First-principles data

orthorhombic intermetallic Fe6Ni5Pd in Cmmm
functional: r²SCAN
remark: metallic, and in good metals electrons carry most of the heat
bulk over shear modulus: 2.46
longitudinal sound speed: 5.81 km/s
transverse sound speed: 2.98 km/s
mean sound speed: 3.34 km/s
Debye temperature: 439 K
minimum lattice thermal conductivity: 1.3 W/(m K)

monoclinic C8H18Cl2Cu2S2 in P2_1/c
functional: r2SCAN+rVV10
elastic constant (C46): 6.3 GPa

TlFeF4 in C2/c
functional: r2SCAN+U
nearest neighbours (Fe–F): 1.89 Å
nearest neighbours (Tl–F): 2.61 Å

tetragonal ruthenium tin germanide Ru2SnGe in P4/mmm
functional: r²SCAN
bulk modulus: 210 GPa

cubic cesium rubidium gadolinium fluoride Cs2RbGdF6 in Fm-3m
functional: r²SCAN
effective density of valence states at 300 K: 3.4e+21 per cm³
distance to the next valence band of its spin: 0.00 eV
distance to the valence top of the other spin: 0.92 eV

hexagonal intermetallic Zr2Mn3Ga in P6_3/mmc
functional: r²SCAN
largest spin moment within a sphere: 3.47 μB
best other order less best altermagnet: -104 meV per magnetic atom

tetragonal intermetallic Sc5Pd4Sn in P4/mmm
functional: r²SCAN
mean Bader charge (Sc): 1.55 e
mean Bader charge (Pd): -1.63 e
mean Bader charge (Sn): -1.25 e

tetragonal intermetallic Mg4IrAu3 in P4/mmm
functional: r²SCAN
absorption of a small sphere in water (400 to 700 nm): 14 μm²/μm³
absorption of a small sphere in water (700 to 1350 nm): 2.6 μm²/μm³

Mg2Zn2Ga7 in C2/m
functional: r²SCAN
unscreened plasma energy of free electrons: 6.52 eV
least unscreened plasma energy over polarisations: 5.44 eV
lowest plasmon: 13.32 eV
plasmonic quality −ε1/ε2 at 633 nm: 1.2
sunlight absorbed by an opaque piece: 18 %
daylight through a 10 nm film: 10 %

orthorhombic vanadium cobalt boride V2Co3B2 in Cmmm
functional: r²SCAN
reflectance (450 nm): 59 %
reflectance (550 nm): 59 %
reflectance (633 nm): 58 %
reflectance (650 nm): 58 %

orthorhombic sodium lithium cobalt fluoride Na4LiCoF8 in Cmmm
functional: r2SCAN+U
nearest neighbours (Co–F): 1.91 Å
nearest neighbours (Li–F): 1.92 Å
nearest neighbours (Na–F): 2.25 Å

hexagonal intermetallic Mg6In2Ga in P-62m
functional: r²SCAN
width of hyperbolic range: 0.00 eV
mean interband ε2 from 800 to 2500 nm: 43

hexagonal holmium copper germanide HoCuGe in P6_3mc
functional: r²SCAN
shear modulus: 60.2 GPa
Young's modulus: 149 GPa
Poisson ratio: 0.24
density: 9.05 g/cm³
hydrostatic bulk modulus: 90.1 GPa
universal anisotropy index: 1.0

orthorhombic calcium lanthanum gold silicide CaLaAuSi3 in Fmmm
functional: r²SCAN
reflectance (450 nm): 43 %
reflectance (550 nm): 47 %
reflectance (633 nm): 42 %
reflectance (650 nm): 42 %

rhombohedral barium platinum aluminum silicide Ba2Pt6AlSi in R-3m
functional: r²SCAN
wavelength (dip in reflectance): 610 nm
reflectance (dip in reflectance): 50 %

rhombohedral intermetallic LaPt4Al3 in R-3m
functional: r²SCAN
elastic constant (C11): 248 GPa
elastic constant (C12): 122 GPa
elastic constant (C13): 93.8 GPa
elastic constant (C33): 184 GPa
elastic constant (C44): 60.4 GPa
elastic constant (C14): -0.1 GPa